First-principles data

## gaseous CoCp(CO)(SMe2)⁺, doublet, cation of: carbonyl(cyclopentadienyl)(dimethyl sulfide)cobalt
ωB97X-D3(BJ) results
Hirshfeld charge of the cobalt atom: 0.13 e
Cp ligand charge (Hirshfeld): 0.30 e
Hirshfeld charge of the carbonyl ligand: 0.14 e
Hirshfeld charge of the dimethyl sulfide ligand: 0.43 e
Hirshfeld spin population on the Co atom: 0.97
Hirshfeld spin on Cp: 0.01